Compound, Symmetry, Case, Functional, Remark, Formation energy [eV]
Sr₂Cu₃Al₆, "P31m, #157", "neutral copper vacancy, vs. pure elements, 33 atoms/cell", BEEF-vdW, doubtful: it includes the strain energy of another functional's geometry, 1.0
HfGe₃Si₂N₈, "R3m, #160", "neutral antisite hafnium on the germanium sublattice, vs. pure elements, 28 atoms/cell", HSE06, doubtful: it includes the strain energy of another functional's geometry, -3.1
CdHg₂STe₂, "C2, #5", "neutral tellurium vacancy, vs. pure elements, 24 atoms/cell", PBEsol, -, 1.2
MgCd₆Se₆Te, "R3m, #160", "neutral cadmium vacancy (site 6 of 6), vs. pure elements, 42 atoms/cell", SCAN, doubtful: it includes the strain energy of another functional's geometry, 3.8
Zr₃Ni₄Sb₂As₂, "Fmm2, #42", "neutral antisite nickel on the zirconium sublattice (10-fold site), vs. pure elements, 33 atoms/cell", PBEsol, doubtful: it relaxed to a cell whose proportions differ from the given one's by over 8%, 3.8
ScInZnSe₃, "Cmcm, #63", "neutral indium vacancy, vs. pure elements, 36 atoms/cell", PBEsol, -, 0.7
ordered GaAs₀.₈Sb₀.₂, "I4̄, #82", "neutral interstitial antimony, vs. pure elements, 40 atoms/cell", PBEsol, -, 3.6
Ga6As5Sb, P3m1, "neutral As vacancy (site 5 of 5), 36-atom cell, from the pure elements", PBEsol, doubtful, 2.8
SnGe₁₀Si, "P3m1, #156", "neutral antisite silicon on the tin sublattice, vs. pure elements, 48 atoms/cell", r2SCAN, -, -0.3
PtPd3Bi8, R-3, "neutral Bi-on-Pd antisite, 24-atom cell, from the pure elements", PBEsol, -, 1.7
La2PdCu3Al4, P-4m2, "neutral Cu vacancy (4-fold site), 40-atom cell, from the pure elements", r2SCAN, -, 0.9
CsK₂YbP₂O₈, "P3̄m1, #164", "neutral antisite ytterbium on the potassium sublattice, vs. pure elements, 28 atoms/cell", r2SCAN, doubtful: the result may have an error that comes from the set-up or the analysis, -4.7